{"compound": "4H-silicon carbide", "system": "vacancy on the carbon sublattice paired with titanium incorporated on the silicon sublattice, 4H polytype, charge +2, on the C site with 4 Si at 1.88 to 1.90 Å and the Si site with 4 C at 1.88 to 1.89 Å, atom: Ti with 3 C at 1.99 to 2.04 Å, part of the defect", "method": "HSE06 ΔSCF on r²SCAN geometries", "remark": "such values missed their lab check, which had only other elements", "Ti 2p core-level binding energy shift relative to substitutional Ti on the Si site in charge state 0 [eV]": 1.43}
{"compound": "β-ZrF4(100) with one added ZrF4 unit", "system": "reaction Zr* + F* + SiH4(g) → ZrH* + SiH3F(g) at the added Zr atom (originally bonded to 6 F), 1.54 nm² cell", "method": "HSE06-D3(BJ)//r²SCAN+rVV10", "remark": "not checked against measurements", "energy of reaction for ligand uptake [eV]": 1.03}
{"compound": "CH₃CH₂OH on the (110) surface of molybdenum precovered with 4.5 N(CH₃)₂ species per nm²", "system": "cell cross-section 1.12 nm^2", "method": "r²SCAN+rVV10//rev-vdW-DF2", "remark": "the same calculation in rev-vdW-DF2 missed its lab check on clean surfaces; the layer rearranges into a higher form than its reference, and a lower one may exist; it binds differently on the clean surface", "change in E_ads with respect to the pristine surface (positive = less strongly bound) [eV]": 0.71}
{"compound": "bare β-Ga2O3(010)", "system": "etch step *OH + *OH → *O + H2O(g) (H2O forming from OH and a neighbouring OH; once the site has reacted with 2 HF), 1.37 nm² cell", "method": "HSE06-D3(BJ)//r²SCAN+rVV10", "remark": "not checked against measurements; the initial surface may have a lower form; the surface is metastable, as it has a lower form", "net energy change of the reaction ending in isolated products [eV]": 2.80}
{"compound": "Al(CH3CH(CH2)CH3)Cl adsorbed on Al/Cu-terminated θ-CuAl2(101)", "method": "optB88-vdW//rev-vdW-DF2", "remark": "the same calculation in rev-vdW-DF2 missed its lab check", "ΔE_form (ref. Al(s), CH₄(g), HCl(g), H₂(g)) [eV]": 0.18}
{"compound": "amorphous In-Ga-Zn oxide (In:Ga:Zn = 1:2:1)", "system": "In atom (with a share of the trapped electrons; neighbours O at 2.13, 2.19, 2.23, 2.30 and 2.47 Å; nearest metal Zn at 2.66 Å; 2.08 Å from the defect) at an O vacancy (charge 0; the missing O was bonded to 2 In, 1 Ga and 1 Zn; nearest metals Zn at 1.7 Å, In at 2.1 Å, In at 2.1 Å, Ga at 2.5 Å and In at 3.3 Å)", "method": "HSE06 on r²SCAN geometries", "remark": "such values missed their lab check, which had only other elements; a learned potential made the glass", "nuclear quadrupole interaction constant C_Q(¹¹⁵In) [MHz]": -100, "quadrupolar asymmetry parameter ηQ": 0.43}
{"compound": "AlH(CH3) adsorbed on Al/Ni-terminated NiAl(110) precovered with 2.4 dmap per nm²", "system": "1.64 nm² cell, dmap: 1-dimethylamino-2-propoxide", "method": "RPBE//rev-vdW-DF2", "remark": "the same calculation in rev-vdW-DF2 missed its lab check on clean surfaces; the layer has a lower arrangement that the search missed; the clean surface's cell may differ in width", "change in E_ads with respect to the pristine surface (positive = less strongly bound) [eV]": -0.53}
{"compound": "Si(111) with each topmost Si atom capped by a single OH group", "system": "band of the bend of OH bonded to Si (mixed with the Si-O stretch of OH bonded to Si; motion of the slab's own bonds; 5 modes per cell) at the reacting site after the step O-H* + HfCl4 → O-HfCl3* + HCl, supercell cross-section 1.2 nm²", "method": "rev-vdW-DF2", "remark": "not checked against measurements; an idealized termination; the product may have lower forms", "infrared band strength per cell for out-of-plane polarisation [km/mol]": 27}
{"compound": "rhenium", "space_group": "P6₃/mmc, No. 194", "system": "free-standing (10-11) slab, 1.9 nm thick,, 18 atomic planes, top and bottom Re-terminated and truncated 0.35 Å above the next plane, [11-2-3] transport at 300 K", "method": "RPBE on rescaled r²SCAN geometries", "remark": "not checked against measurements", "ballistic-limit G/W [G₀/nm]": 16.1, "ballistic conductance per unit area [×10¹⁵ S/m²]": 0.652, "per-area ballistic conductance ratio (G/A)/(G/A)_bulk": 0.472, "fraction of bulk conductivity at the same constant scattering time": 0.224}
{"compound": "pristine Pt(111)", "system": "Hf atom (bonded to 4 N, and to 2 Pt of the surface) of intact adsorbed Hf(NMe2)4, θ = 0.94 nm⁻²", "method": "r²SCAN ΔSCF on r²SCAN+rVV10 geometries", "remark": "its lab check passed, but had no case like this; its calibration, in a metal, may not carry over; less sure for a transition metal in a compound", "Hf 4f7/2 BE (vs. EF, one-point calibration to experiment) [eV]": 15.18}
{"compound": "wurtzite gallium nitride", "system": "zinc incorporated on the gallium sublattice paired with iron incorporated on the gallium sublattice, charge 0, spin 2, about C1 symmetry, nucleus: Ga with 4 N at 1.94 to 1.98 Å, 3.2 Å from the atom with the most spin", "method": "HSE06", "nuclear quadrupole coupling constant (NQCC) of gallium-69 [MHz]": 11.9, "electric field gradient asymmetry parameter": 0.13, "Voronoi spin population of the atom [electrons]": 0.011, "PAW-sphere s spin population of the atom [electrons]": 0.003, "Np↑ − Np↓ in the atom's PAW sphere [electrons]": 0.008, "d-orbital spin population in the atom's PAW sphere [electrons]": 0.001}
{"compound": "tantalum nitride", "space_group": "P-6m2, No. 187", "system": "scandium diffusion via vacancies, substituting for Ta, as a complex with a vacant Ta site", "method": "r2SCAN", "remark": "this method missed its lab check", "Ea for diffusion at constant cv [eV]": 3.30}
{"compound": "Sc–O bond cleavage in ScF₂(H₂O)-OSc(OH)₂(H₂O) (a cluster model of Sc₂O₃) by H₂O₂ in aqueous solution with the reagent's O–O bond left intact", "system": "extra explicit waters: 3, etchant: 1 M, path: new group binds to the metal first", "method": "PBE0-D3(BJ)/SMD//B3LYP-D4", "remark": "this method missed its lab check; includes the metal's uptake of water; the metal may hold too few waters; forms with a further bridge, which can be much lower, were left out", "Gibbs free energy of the product complex relative to the separated reactants at 25 °C [kJ/mol]": -51.7}
{"compound": "amorphous In-Ga-Zn oxide (In:Ga:Zn = 3:2:1)", "system": "O atom (bonded to 1 In and 2 Ga; 3.02 Å from the defect) at interstitial H (charge -1; as H on metal; nearest metals Ga at 1.5 Å, In at 2.3 Å, Ga at 3.4 Å, Ga at 3.7 Å and Zn at 3.8 Å)", "method": "LAK on r²SCAN geometries", "remark": "such values missed their lab check; a learned potential made the glass; usually not the lowest form at this charge; includes a lasting rearrangement of the glass", "¹⁷O quadrupole coupling C_Q (eQV_zz/h) [MHz]": 3.45}
{"compound": "one O adatom on adsorbate-free wurtzite ZnO(10-10)", "method": "r²SCAN+rVV10", "closest O separation at the energetically most favourable adsorption site [Å]": 1.51, "vertical distance above the outermost atom of the clean surface, at the minimum-energy site [Å]": 1.15, "q_Bader at the most stable adsorption site [e]": -0.58, "absolute Hirshfeld spin moment of the adatom at its most stable site [Bohr magnetons]": 0.00}
{"compound": "decomposition of surface-bound CH into carbon and H adatoms on Rh(100)", "method": "r²SCAN+rVV10//rev-vdW-DF2", "remark": "the same calculation in rev-vdW-DF2 missed its lab check", "Ea from the adsorbed reactant [eV]": 0.61}